We ran r²SCAN+U on NbV3O8 (Cm) and found that its average atomic basin volume of niobium from Bader analysis is 9.3 Å³, its average atomic basin volume of vanadium from Bader analysis is 7.6 Å³ and its average atomic basin volume of oxygen from Bader analysis is 14.0 Å³.

We ran r²SCAN+rVV10 on GdAg3Te3 (R-3) and found that its absolute value of the spin moment μ_S at the Gd site (SOC included) is 6.99 μB.

When HfVB4 (Immm) is calculated with r2SCAN meta-GGA, the magnitude of the V quadrupole coupling constant is 2.66 MHz, the highest zero-field quadrupole resonance frequency of the V nuclei is 0.540 MHz, the electric field gradient V_zz at B is 0.46 ×10²¹ V/m², the asymmetry parameter of the electric field gradient at B is 0.64, the magnitude of the B quadrupole coupling constant is 0.456 MHz and the highest zero-field quadrupole resonance frequency of the B nuclei is 0.243 MHz.

When Fe3Ga (I4/mmm) is calculated with r2SCAN meta-GGA, the CIELAB lightness L* is 78, the a* is 0.00, the CIELAB yellow-blue coordinate b* is 2 and the colour coordinate C* (CIELAB) is 2.

When Pd4AgSb (C2/m) is calculated with r2SCAN meta-GGA, the unscreened Drude plasma energy is 5.42 eV, the minimum unscreened ħω_p over polarizations is 4.44 eV, the quasi-static Q_LSPR (−ε_1/ε_2) at 633 nm is 0.51, the percentage of solar radiation absorbed by an opaque slab is 34 %, the visible light transmittance of a 10 nm film is 30 % and the width of the energy range where the principal components of Re ε differ in sign is 0.00 eV.

When Cu3SiSeS3 (Cm) is calculated with r2SCAN meta-GGA, the free-carrier plasma frequency is 2.53 eV, the RMS Fermi velocity is 2.33 ×10⁵ m/s, the figure of merit ρ_0λ is 19.7 ×10⁻¹⁶ Ω m², the min. plasma freq. is 2.39 eV, the maximum Drude plasma frequency is 2.77 eV and the ρ × λ (best axis) is 16.0 ×10⁻¹⁶ Ω m².

When ZrCrSi2 (Immm) is calculated with r2SCAN meta-GGA, the ρλ along the worst axis is 41.0 ×10⁻¹⁶ Ω m².

When Au8Zn2Sn (C2/m) is calculated with r2SCAN meta-GGA, the density of states at the Fermi energy including spin-orbit interaction is 0.32 per eV per atom.